Compound & System & Method & Remark & Electronic energy of the doublet relative to the quartet [eV] \\
\hline
gaseous CoCp(NMe3)⁺ & quartet, cation of: (cyclopentadienyl)(trimethylamine)cobalt & B2GP-PLYP-D3(BJ)//ωB97X-D3(BJ) & the doublet is spin-contaminated, so the true gap may differ much & 0.66 \\
gaseous MnCp(CO)(NCMe)⁻ & quartet, rearranged, anion of: (acetonitrile)(carbonyl)(cyclopentadienyl)manganese & r2SCAN-D4//ωB97X-D3(BJ) & a ground state's spin is unsure & -0.15 \\